Q: What does PET-OMat-S (machine-learned potential) give for ordered Mg0.5Zn0.5O (No. 187) (-2% [1-100] uniaxial strain)?
A: The strain energy per atom is 1.389 meV atom⁻¹ and the axial stress under uniaxial loading (tensile positive) is -1.891 GPa.

Task: estimate the PBEsol result for indium(III) phosphide (InP) (uniaxial [001] strain of +1.5%, laterally clamped).
Answer: strain energy per atom 1.635 meV atom⁻¹ and axial stress under uniaxial loading (tensile positive) 1.397 GPa

Q: What does PBE give for B3N2As (No. 119) ((001) biaxial strain, ε = +1.6%)?
A: The strain energy per atom is 6.675 meV atom⁻¹ and the average in-plane stress (tensile positive) is 8.085 GPa.

Q: What does PBEsol give for galena (lead(II) sulfide) ((001) biaxial strain, ε = +1%)?
A: The strain energy per atom is 2.376 meV atom⁻¹ and the average in-plane stress (tensile positive) is 1.504 GPa.

Task: estimate the PBE+D3(BJ) result for CdZnS2 (P-4m2) (+2.4% biaxial strain in the (001) plane, other dimensions held).
Answer: strain energy per atom 10.65 meV atom⁻¹ and average in-plane stress (tensile positive) 3.005 GPa

Q: What does BKS (force field) give for β-cristobalite silicon dioxide (No. 122) ((110) biaxial strain, ε = -4.5%)?
A: The strain energy per atom is 13.40 meV atom⁻¹ and the average in-plane stress (tensile positive) is -2.845 GPa.

Q: What does LDA give for MgHgS2 (P-4m2) (-1% biaxial strain in the (001) plane)?
A: The strain energy per atom is 0.719 meV atom⁻¹ and the average in-plane stress (tensile positive) is -0.493 GPa.

Task: estimate the PET-OMAD-S (machine-learned potential) result for alpha-rhombohedral boron ((10-10) biaxial strain, ε_∥ = -2.4%, ε_⊥ = 0).
Answer: strain energy per atom 15.17 meV atom⁻¹ and average in-plane stress (tensile positive) -14.81 GPa

Task: estimate the PET-OMAD-S (machine-learned potential) result for KTO (KTaO3) (No. 221) (uniaxial [001] strain of -4.5%, laterally clamped).
Answer: strain energy per atom 40.88 meV atom⁻¹ and axial stress under uniaxial loading (tensile positive) -25.09 GPa

Q: What does Stillinger-Weber (force field) give for Zn2STe (R3m) (+2.25% biaxial strain in the (0001) plane, other dimensions held)?
A: The strain energy per atom is 17.54 meV atom⁻¹ and the average in-plane stress (tensile positive) is 4.706 GPa.

Q: What does PET-OMAD-S (machine-learned potential) give for wurtzite boron nitride ([1-100]–[0001] shear strain: +3%)?
A: The strain energy per atom is 5.096 meV atom⁻¹ and the τ is 9.199 GPa.

Task: estimate the LDA result for gallium(III) arsenide (GaAs) (+1.2% [110] uniaxial strain).
Answer: strain energy per atom 1.167 meV atom⁻¹ and axial stress under uniaxial loading (tensile positive) 1.391 GPa

Task: estimate the MACE-MPA-0 (machine-learned potential) result for zincblende boron phosphide (No. 216) (-3% [111] uniaxial strain).
Answer: strain energy per atom 11.28 meV atom⁻¹ and axial stress under uniaxial loading (tensile positive) -10.33 GPa

Q: What does PBE give for villiaumite (sodium fluoride) (-1% [111] uniaxial strain)?
A: The strain energy per atom is 0.269 meV atom⁻¹ and the axial stress under uniaxial loading (tensile positive) is -0.661 GPa.

Task: estimate the Tersoff (force field) result for 2H-Si0.5Ge0.5 ((0001) biaxial strain, ε_∥ = -2.4%, ε_⊥ = 0).
Answer: strain energy per atom 17.67 meV atom⁻¹ and average in-plane stress (tensile positive) -5.832 GPa

Task: estimate the WC result for β-lithium nitride (+3% [1-100] uniaxial strain).
Answer: strain energy per atom 2.108 meV atom⁻¹ and axial stress under uniaxial loading (tensile positive) 2.375 GPa

Q: What does PET-OMAD-S (machine-learned potential) give for CsCl-type ruthenium aluminide ((001) biaxial strain, ε = -1%)?
A: The strain energy per atom is 2.314 meV atom⁻¹ and the average in-plane stress (tensile positive) is -2.890 GPa.

Task: estimate the SCAN result for delafossite silver indium oxide ((0001) biaxial strain, ε = +0.5%).
Answer: strain energy per atom 0.141 meV atom⁻¹ and average in-plane stress (tensile positive) 1.042 GPa

Q: What does rev-vdW-DF2 give for CuAu-ordered In0.5Ga0.5P (No. 115) ((001) biaxial strain, ε = -1.5%)?
A: The strain energy per atom is 3.576 meV atom⁻¹ and the average in-plane stress (tensile positive) is -1.643 GPa.

Task: estimate the PBEsol+D3(BJ) result for potassium lanthanum sulfide (KLaS2) (No. 166) ((0001) biaxial strain, ε = +3%).
Answer: strain energy per atom 12.90 meV atom⁻¹ and average in-plane stress (tensile positive) 2.615 GPa

Q: What does PBE give for delta-AuSn (P63/mmc) (+3% biaxial strain in the (11-20) plane) (remark: doubtful)?
A: The strain energy per atom is 9.288 meV atom⁻¹.

Q: What does PBEsol give for ordered Ge0.5Si0.5C (No. 160) ((0001) biaxial strain, ε = +3%)?
A: The strain energy per atom is 29.30 meV atom⁻¹ and the average in-plane stress (tensile positive) is 12.91 GPa.

Task: estimate the PET-OMat-S (machine-learned potential) result for BeZn2S2Se (No. 156) ((0001) biaxial strain, ε_∥ = +3%, ε_⊥ = 0).
Answer: strain energy per atom 16.49 meV atom⁻¹ and average in-plane stress (tensile positive) 4.238 GPa

Task: estimate the PET-MAD-S 1.6 (machine-learned potential) result for rocksalt sodium bromide (No. 225) ((110) biaxial strain, ε = -0.5%).
Answer: strain energy per atom 0.189 meV atom⁻¹ and average in-plane stress (tensile positive) -0.228 GPa